Simulation summary

At the DFT-r2SCAN level, a Zn atom (neighbours O at 1.97, 1.98 and 1.99 Å; H at 1.63 Å; nearest metal Zn at 2.85 Å; 1.63 Å from the defect) at an O vacancy holding one H (charge -1; as H on metal; the missing O was bonded to 5 Zn; nearest metals Zn at 1.8 Å, Zn at 1.9 Å, Zn at 2.1 Å, Zn at 2.2 Å and Zn at 2.3 Å) in non-crystalline In-Zn oxide of metal composition In:Zn = 1:2 (remark: not checked against measurements; a learned potential made the glass; it may ionize in a larger cell; metals trap two of the electrons, and in HSE06 such forms are almost never as stable as charge +1; without the cell's charged background, about 0.2 eV higher per unit of positive charge; with the core hole its sign may differ) shows an initial-state chemical shift of the Zn 1s binding energy from its mean in the defect-free film of 0.55 eV and a defect-induced initial-state shift in the Zn 1s binding energy of the same atom of 0.21 eV.